With DFT-HSE06, we obtain for the (100) surface of ScRuNiSi2 in I-4m2 (11.5 Å thick layer) a work function Φ of 4.5 eV. Experiment gives undoped Zn2SiO4 (willemite, R-3) a band gap of 5.4 eV. Calculations on the point defect Rh_Si in zinc orthosilicate phase II (1 out of 6) with DFT-PBEsol (remark: doubtful) yield a computed largest energy gap near the Fermi level of 0.926 eV. With vdW-DF2, we obtain for the (11-20) surface of ordered Mg0.25Cd0.25Zn0.5Te in P3m1 (6.6 Å thick layer) a VBM depth below vacuum of 5.8 eV. Calculations on Ca2Sn2TeSeO12 in C2 with DFT-HSE06 (remark: doubtful: it includes the strain energy of another functional's geometry) yield a mixing enthalpy with respect to P312 CaSnTeO6 and P312 CaSnSeO6 of 2.255 meV per atom. Calculations on Tl6SePo2 in C2/m with HSE12s yield a computed VBM–CBM gap of 0.0 eV. With DFT (LDA), we obtain for the (010) surface of In3Al2NP4 in Cm (5.9 Å thick layer) (remark: doubtful: it includes the strain energy of another functional's geometry) a surface energy of 1.0 J/m2. With SevenNet-0 (machine-learned potential), we obtain for the point defect V_La^{0} (12-fold site) in LaAuAl in Imm2 (24-atom cell, chemical potentials of the pure elements) a defect formation energy of 2.2 eV. Calculations on the (010) surface of ordered InP0.5As0.5 in Pmc21 (14.6 Å thick layer) with MACE-MPA-0+D3(BJ) (machine-learned potential) yield a surface energy of 0.6 J/m2.